First-principles data

| crystal | space group | system | measured | theory | remark | result |
|---|---|---|---|---|---|---|
| HfF4(100) with one added HfF4 unit | - | reaction Hf* + 4 F* + HCOOH(g) → HfF3(HCOO)(g) + HF(g) at the added Hf atom (originally bonded to 6 F), 1.52 nm² cell | - | HSE06-D3(BJ)//r2SCAN+rVV10 | r2SCAN+rVV10 missed its lab check on which materials etch | overall reaction energy per atom removed 1.89 eV |
| a-InGaZnO (In:Ga:Zn = 3:2:1) | - | In atom (with a share of the trapped electrons; neighbours O at 2.04, 2.21, 2.39 and 2.39 Å; H at 1.89 Å; nearest metal Ga at 2.68 Å; 1.74 Å from the defect) at an O vacancy holding one H (charge -1; as H on metal; the missing O was bonded to 3 In and 1 Ga; nearest metals Ga at 1.6 Å, In at 1.7 Å, In at 2.3 Å, In at 2.5 Å and Ga at 3.7 Å) | - | r2SCAN ΔSCF | not checked against measurements; a learned potential made the glass; it may ionize in a larger cell; metals trap two of the electrons, and in HSE06 such forms are almost never as stable as charge +1; without the cell's charged background, about 0.2 eV higher per unit of positive charge | core-level In 3d binding-energy shift (relative to its element's mean in the defect-free film) -0.45 eV |
| monoclinic ZrO2(-111), hydroxylated (4.5 bridging OH per nm²) | - | reaction O-H* + MoO2Cl2 → O-MoO2Cl* + HCl at a full inhibitor layer of butanal (bound by butanal + H* → C4H9O*; 3.0 per nm²), 1.33 nm² supercell, gas pressure 10 Pa | - | transition-state theory on HSE06-D3(BJ)//r2SCAN+rVV10 | not checked against measurements; a lower path may exist; from a constrained structure, not a true saddle; other bonds change too; the top may be a constrained point on the way into the layer; with estimated vibrations | log10 of the net rate per site in s⁻¹, ignoring competing reactions (250 °C) 2.4; log10 of the net rate per site in s⁻¹, ignoring competing reactions (400 °C) 1.6; log10 of the net rate per site in s⁻¹, ignoring competing reactions (550 °C) 1.1 |
| B4C | Cm | O(C) center, Wyckoff 2a site with 4 B neighbours, mean distance 1.56 Å, under the most favourable growth conditions, Δμ_O = -4.32 eV and Δμ_C = 0 eV relative to the elemental phases | - | r2SCAN with HSE06 band edges | not checked against measurements | formation energy with Fermi level at valence band top (charge +2) 1.66 eV; formation energy with Fermi level at valence band top (charge +1) 2.62 eV; formation energy with Fermi level at valence band top (charge 0) 2.77 eV; formation energy with Fermi level at valence band top (charge -2) 10.58 eV; formation energy with Fermi level in mid gap 2.77 eV |
| bare (010) surface of NiSi (space group Pnma, b < a and b < c) | - | C atom (bonded to 3 H and Si; one of 3 alike) of intact adsorbed SiMe3(NMe2), at a coverage of 0.89/nm² | - | RPBE ΔSCF on r2SCAN+rVV10 geometries | not checked against measurements; the thin slab distorts; the surface is metastable, as it has a lower form | core-level C 1s binding-energy shift (relative to C bonded to 3 H and Si in gaseous SiMe3(NMe2), after adding the adsorbate-free surface's work function) -0.56 eV |
| gaseous SnMe2(CF3)⁺ | - | singlet, cation of: dimethyl(trifluoromethyl)tin | - | ωB97X-D3(BJ) | - | shortest Sn-C distance (center to ligand) 2.092 Å; longest Sn-C distance (center to ligand) 2.201 Å; smallest C-Sn-C angle 115 degrees; largest C-Sn-C angle 129 degrees |
| a-InGaZnO (In:Ga:Zn = 1:1:2) | - | Zn atom (with a share of the trapped electrons; neighbours O at 1.94, 2.02 and 2.02 Å; nearest metal In at 2.66 Å; 1.62 Å from the defect) at an O vacancy (charge 0; the missing O was bonded to 1 In, 1 Ga and 2 Zn; nearest metals Zn at 1.6 Å, In at 1.9 Å, Zn at 2.3 Å, Ga at 2.5 Å and Zn at 3.2 Å) | - | HSE06 ΔSCF on r2SCAN geometries | not checked against measurements; a learned potential made the glass; it may ionize in a larger cell; includes a lasting rearrangement of the glass | core-level Zn 2p binding-energy shift (relative to its element's mean in the defect-free film) -0.50 eV |
| amorphous-phase InGaZnO4 | - | In atom (bonded to 6 O; 3.96 Å from the defect) at an O vacancy (charge 0; the missing O was bonded to 2 Ga and 1 Zn; nearest metals Ga at 1.6 Å, Ga at 1.6 Å, Zn at 2.0 Å, Zn at 3.8 Å and In at 3.8 Å) | - | HSE06 on r2SCAN geometries | such values missed their lab check, which had only other elements; a learned potential made the glass | quadrupole coupling C_Q of ¹¹⁵In -274 MHz |
| ordered In0.125Al0.875N | Cm | Ni(Al) center, ordered alloy, Wyckoff position 2a, coordinated by 4 N at an average distance of 1.91 Å | - | HSE06 | less sure for a partly filled d or f shell; the host's gap may be too narrow; this method missed its lab check | transition level above valence band (+1/0) 0.13 eV; transition level below conduction band (+1/0) 4.42 eV; transition level above valence band (0/-1) 1.85 eV; transition level below conduction band (0/-1) 2.70 eV |
| a-Ta2O5 with an OH site density of 4.7 sites/nm² | - | reaction O-H* + MoCl5 → O-MoCl4* + HCl at a full inhibitor layer of acetic acid (bound by AcOH + OH* → C2H3O2* + H2O; 3.9 per nm²), less one molecule per cell,, supercell area of 1.27 nm² | - | r2SCAN+rVV10 | one patch of a glass that a learned potential made; the slab has a lower form | Bader charge of the reacting O atom at the transition state -1.08 e; Bader charge of the reacting H atom at the transition state 0.52 e; Bader charge of the reacting Mo atom at the transition state 2.22 e; Bader charge of the reacting Cl atom at the transition state -0.54 e |
| gas-phase dissociative electron attachment e⁻ + SiCl(OMe)3 → Si(OMe)3⁻ + Cl | - | - | - | ωB97M-V//ωB97X-D3(BJ) | not checked against measurements | thermochemical threshold energy at 0 K 3.73 eV |
| gas-phase ion-pair formation e⁻ + AlMe(OEt) → AlMe⁺ + OEt⁻ + e⁻ | - | - | - | PBE0-D3(BJ)//ωB97X-D3(BJ) | not checked against measurements | thermochemical threshold energy at 0 K 9.47 eV |
| CH3NCH2* decomposition to CH3NCH* + H* over Mo/N-terminated β-Mo2N(001) | - | - | - | rev-vdW-DF2 | this method missed its lab check | activation barrier from the adsorbed reactant 0.37 eV; energy of the transition state relative to the gas-phase reactant -2.13 eV |
| gas-phase reaction MoOI3 → MoOI2 + I | - | - | - | PBE0-D3(BJ) | not checked against measurements | reaction enthalpy at 298 K 209.2 kJ/mol; reaction entropy at 298 K and 1 bar 130 J/(mol K) |
| zinc-blende Ge0.5Si0.5 | - | B(Ge) center, ordered host, 1×10²⁰ defects per cm³ in charge state -1, excluding free-carrier scattering | - | r2SCAN + T-matrix and Boltzmann transport | this method missed its lab check on dopants that give free carriers; the real, disordered material conducts heat much less well | mean phonon-defect scattering rate from the mass change alone (0.5 THz) 0.0068 ns⁻¹; mean phonon-defect scattering rate from the mass change alone (1 THz) 0.11 ns⁻¹; mean phonon-defect scattering rate from the mass change alone (1.5 THz) 0.55 ns⁻¹; mean phonon-defect scattering rate from the mass change alone (2 THz) 1.8 ns⁻¹; mean phonon-defect scattering rate from the mass change alone (3 THz) 14 ns⁻¹; mean phonon-defect scattering rate from the mass change alone (4 THz) 58 ns⁻¹ |
| wurtzite GaN alloyed with Sc at 16.7% of the cation sites | - | (0001) film, εxx = εyy = -2%, single SQS cell (Ga40Sc8N48), single ferroelectric domain | - | LDA | not checked against measurements | elastic constant C11 342 GPa; elastic constant C12 166 GPa; elastic constant C13 130 GPa; elastic constant C33 361 GPa; elastic constant C44 75 GPa |
| 3C-SiC (F-43m) with Sn on 6.25% of the Si sites (3.0×10²¹ cm⁻³) | - | periodic array of neutral dopants, at the undoped r2SCAN lattice, no spin-orbit coupling | - | TASK on r2SCAN geometries | not checked against measurements | shift of the valence band edge on doping (aligned at the host's cores) 0.022 eV; spectral weight kept by the valence band edge 90 %; share of the valence band edge on Sn 4.8 %; shift of the conduction band edge on doping (aligned at the host's cores) 0.032 eV; spectral weight kept by the conduction band edge 95 %; share of the conduction band edge on Sn 8.3 % |
| Si(111) with an on-top H monolayer (one per top Si) plus an additional 5.2 HF per nm² | - | recoil ejection of SiF3 from the surface, whole SiF3 group kicked along the outward surface normal, 1 Si–Si bond to the surface, group's Si atom 1.13 Å below the topmost atom, 1.15 nm² cell, 0 K | - | HSE06 on r2SCAN geometries | the same calculation in r2SCAN missed its lab check on differences between elements' cohesive energies | frozen-atom removal energy (to take neutral SiF3 far away with every atom frozen) 3.35 eV |
| RhSi | Pnma | N at a vacancy trap on the Si sublattice, 2 Si and 3 Rh around the nitrogen atom | - | r2SCAN+rVV10 on rescaled r2SCAN geometries | not checked against measurements | binding energy of interstitial N to the vacancy (positive if they attract, without zero-point energy) 1.19 eV; binding energy of interstitial N to the vacancy (positive if they attract, with zero-point energy from r2SCAN) 1.23 eV |
| hexafluoroacetylacetone (enol) adsorbed on amorphous SiO2 with 2.1 OSiMe3 and 2.1 OH per nm² | - | undissociated, 0.69 molecules/nm² | - | r2SCAN+rVV10 | not checked against measurements; one small patch, and a learned potential made the glass; the surface is metastable, as it has a lower form | adsorption energy (negative if bound) -0.68 eV |
| Cu | Fm-3m | self-supporting film (orientation (111), thickness 0.62 nm), 3-atomic-layer slab, ordered F adsorption on the top side at a coverage of 9 × 10¹⁴ atoms/cm² | - | PBEsol on rescaled r2SCAN geometries | - | density of states at the Fermi level (per atom of the conductor) 0.306 states/(eV atom) |
| Mg-doped rocksalt ZnO with 4.17% of the cation sites substituted | - | unstressed, disorder represented by a single Zn46Mg2O48 quasirandom cell | - | LDA | the same calculation in HSE06 missed its lab check | calculated band gap (counting any defect levels) 1.24 eV |
| Heusler InNi2Mg | - | - | a = 6.167 Å (Cu2MnAl type) | r2SCAN | - | lattice constant a 6.119 Å |
| a-SiN:H with 20 at.% H (Si44N62H26 model) | - | reaction Si-H + NH3 → Si-NH2 + H2 of one molecule with one Si-H bond, attack at Si bearing 1 H and 3 N, leaving H attached to 1 Si, one 1.46 Å bond chosen as representative | - | r2SCAN+rVV10 | barely checked against measurements; the glass is a bond-switching model; probably about 0.2 eV too low, to judge by coupled cluster on molecules | transition-state energy (relative to the free gas and the empty glass) 1.88 eV; activation barrier (from the molecule's lowest state beside the bond) 2.65 eV |
| amorphous Si3N4 with 4.3 NH2 and 4.3 NH per nm² | - | etch step (*N)2(*NH)Si(NH2) + H2O(g) → (*N)2(*NH)Si(OH) + NH3(g) (H2O replacing NH2), at the Si that starts bonded to N at 1.71, N at 1.71, N at 1.81 and N at 1.85 Å, whose 1.71 Å bond breaks, 1.16 nm² cell | - | r2SCAN+rVV10 | one patch of a glass that a learned potential made; one site of one small amorphous model; the surface is metastable, as it has a lower form | calculated gap of the thin slab with its surface states (before the step) 3.74 eV |
| [SiF5(OH)]²⁻(aq) + HF(aq) ⇌ [SiF6]²⁻(aq) + H2O | - | - | - | r2SCAN-D4/SMD//B3LYP-D4 with no outer waters | not checked against measurements, and ωB97M-V/SMD's mean absolute error on binding constants is 8.1 log units | log10 of the equilibrium constant at 25 °C 11.6 |
| clean tungsten (110) surface | - | ordered monolayer of the carboxylic acid C12H24O3 (R-COOH → RCOO* + ½ H2, R = 11-hydroxyundecyl), 3.54 molecules/nm², 1 per cell | - | BEEF-vdW on rev-vdW-DF2 geometries | this kind of calculation missed its lab check; such changes were mostly too negative; a carboxylate has bent over, and binds through its carbon too | change in work function on coating -1.60 eV |
| Zr | P63/mmc | diffusion of interstitial nickel | - | optB86b-vdW on r2SCAN geometries | not checked against measurements; activation energies built on it missed their lab check | migration barrier (in all three dimensions) 0.28 eV |
| reaction Ni(tmeda)Cl2(g) + [Al(N(CH3)2)3]2(g) → Ni(s) + 2 Al(N(CH3)2)2Cl(g) + tmeda(g) + 2 CH3NCH2(g) + H2(g) | - | tmeda: tetramethylethylenediamine | - | ωB97M(2) with measured sublimation enthalpies | the same calculation in ωB97M-V missed its lab check | reaction enthalpy at 298 K 3.95 eV |
| ferroelectric TaLiO3 | - | Zr(Li) center, each chemical potential set to the energy per atom of the pure element | - | HSE06 | a hybrid suits this metal reservoir poorly; not checked against measurements | formation energy with Fermi level in mid gap -4.59 eV; most stable charge with Fermi level in mid gap 3 e; formation energy with Fermi level at valence band top (charge +3) -12.82 eV; formation energy with Fermi level at valence band top (charge +1) -2.97 eV |
| amorphous SiO2 containing one OH for every six silicon atoms (simulated as Si36O75H6) | - | reaction Si-O + H2O → Si-OH + H-O of one molecule with one Si-O bond, one site chosen for a low-lying TS, d(Si–O) = 1.63 Å, ∠Si–O–Si = 138°, 4 O on the attacked Si, 2 Si on the leaving O | - | r2SCAN+rVV10 | this method missed its lab check on reaction energies; the glass is a bond-switching model | free energy of reaction (each gas at 1 bar, 25 °C) 0.23 eV; free energy of reaction (each gas at 1 bar, 400 °C) 0.82 eV; free energy of reaction (each gas at 1 bar, 900 °C) 1.58 eV |
| zinc-blende InP | F-43m | Ga(P) center, N↑ − N↓ equivalent to 1 μB at q = -1 and 0 μB at q = -2 | - | HISS + one-dimensional multiphonon theory with HSE06 coupling | other routes probably dominate; such values missed their lab check badly, and real capture can be far faster | direct multiphonon capture cross-section at 300 K (electron capture at charge -1) 9.2e-18 cm² |